Computed values

| Formula | Space group | Case | Theory | Result |
|---|---|---|---|---|
| Ba₇LaBi₂Se₄ | Pm, #6 | dopants close together | r²SCAN | lattice parameter a 10.34 Å; length of lattice vector b 10.70 Å; length of lattice vector c 10.45 Å; shortest La–La distance 3.571 Å |
| Mg2Sc3Pd3 | P63/mcm | Ti substituting for Sc, 1 in 12 | r²SCAN | lattice parameter a 7.915 Å; length of lattice vector c 5.479 Å; avg. dopant–NN distance (15 neighbors) 3.154 Å; relative change in mean atomic volume -1.197 % |
| Hf₃Ni₂Si₄ | C2/m, #12 | - | r²SCAN | lattice parameter a 9.563 Å; length of lattice vector b 3.906 Å; length of lattice vector c 7.587 Å |
| Mn2Ni5Si | Pbam | Fe substituting for Mn, 1 in 8 | r²SCAN | lattice parameter a 4.960 Å; length of lattice vector b 9.805 Å; length of lattice vector c 3.712 Å; avg. dopant–NN distance (12 neighbors) 2.515 Å; relative change in mean atomic volume -0.112 % |